First-principles data

Formula & Symmetry & System & Method & Lowest Γ-point phonon frequency excluding acoustic modes (imaginary reported as negative) [1/cm] \\
\hline
Pb2GeSe2Te & P3m1 & on the lattice of Pb2SnSe2Te & LDA & 41.64 \\